{"compound": "gaseous PtBr2", "system": "name: platinum dibromide", "method": "G0W0@ωB97X-D3(BJ)//ωB97X-D3(BJ)", "remark": "not checked against measurements", "vertical ionization energy from occupied level 1 (counted from the HOMO, degenerate levels as one) [eV]": 10.2, "vertical ionization energy from occupied level 2 (counted from the HOMO, degenerate levels as one) [eV]": 10.3, "vertical ionization energy from occupied level 3 (counted from the HOMO, degenerate levels as one) [eV]": 10.6, "vertical ionization energy from occupied level 4 (counted from the HOMO, degenerate levels as one) [eV]": 10.6, "vertical ionization energy from occupied level 5 (counted from the HOMO, degenerate levels as one) [eV]": 10.9, "vertical ionization energy from occupied level 6 (counted from the HOMO, degenerate levels as one) [eV]": 11.4}
{"compound": "gaseous CuCl(C2H4)", "system": "name: chloro(ethylene)copper", "method": "G0W0@ωB97X-D3(BJ)//ωB97X-D3(BJ)", "remark": "not checked against measurements", "vertical ionization energy from occupied level 1 (counted from the HOMO, degenerate levels as one) [eV]": 9.6, "vertical ionization energy from occupied level 2 (counted from the HOMO, degenerate levels as one) [eV]": 9.7, "vertical ionization energy from occupied level 3 (counted from the HOMO, degenerate levels as one) [eV]": 9.9, "vertical ionization energy from occupied level 4 (counted from the HOMO, degenerate levels as one) [eV]": 10.8, "vertical ionization energy from occupied level 5 (counted from the HOMO, degenerate levels as one) [eV]": 10.8, "vertical ionization energy from occupied level 6 (counted from the HOMO, degenerate levels as one) [eV]": 11.2}